Formula; Symmetry; System; Functional; Result
Al2CTe; #122; -; GGA-PBEsol; lowest ω_opt(Γ) (< 0 if imaginary) 107.6 1/cm
PtAu3; #12; -; optB88-vdW; lowest ω_opt(Γ) (< 0 if imaginary) 63.40 1/cm
ordered CaGa1.5Al0.5; #8; -; MACE-MPA-0 (machine-learned potential); lowest ω_opt(Γ) (< 0 if imaginary) 88.70 1/cm
CaPd2Sn; #166; +1.5% uniaxial deformation along [1-100]; HSE; lowest ω_opt(Γ) (< 0 if imaginary) 81.35 1/cm
ordered Sn0.5Ge0.5Se2; #12; biaxially strained by +1.5% in the (100) plane, cell otherwise fixed; rVV10; lowest ω_opt(Γ) (< 0 if imaginary) 54.93 1/cm
TlMgScI2Br4; #5; -; r²SCAN; "lowest ω_opt(Γ) (< 0 if imaginary) 29.76 1/cm; one-third of the trace of the high-frequency dielectric tensor 3.865; n∞ (orientational average) 1.966"
Ba3NiO4; R-3c; -; r²SCAN; lowest ω_opt(Γ) (< 0 if imaginary) -379.6 1/cm
TaRh2B4; #71; -0.75% uniaxial deformation along [001]; r²SCAN; lowest ω_opt(Γ) (< 0 if imaginary) 109.2 1/cm
ordered AlP0.25As0.25Sb0.5; #160; shear strain of +1.2% between the [1-100] and [11-20] directions; PET-MAD-S 1.6 (machine-learned potential); lowest ω_opt(Γ) (< 0 if imaginary) 46.12 1/cm
ordered GaSe0.75S0.25; #186; biaxially strained by +2.4% in the (0001) plane, cell otherwise fixed; rVV10; lowest ω_opt(Γ) (< 0 if imaginary) 11.21 1/cm
AlB2-type zirconium diboride; -; -2.4% uniaxial deformation along [1-100]; DFT-LDA; lowest ω_opt(Γ) (< 0 if imaginary) 460.8 1/cm
ordered Ga0.75Al0.25P0.25As0.75; #160; (11-20) in-plane biaxial strain of +2.4%; HSE; lowest ω_opt(Γ) (< 0 if imaginary) 54.64 1/cm